Within HSE06 on r2SCAN geometries, an O atom (bonded to 5 In; to 4 In without the defect; 3.62 Å from the defect) at interstitial H (charge -1; as a hydroxyl; nearest metals In at 2.6 Å, In at 2.7 Å, In at 2.8 Å, In at 2.9 Å and In at 2.9 Å) in a-In<sub>2</sub>O<sub>3</sub> (remark: such values missed their lab check; a learned potential made the glass; it may ionize in a larger cell; metals trap two of the electrons, and in HSE06 such forms are almost never as stable as charge +1; includes a lasting rearrangement of the glass) is found to have a quadrupole coupling C_Q of ¹⁷O of 2.49 MHz.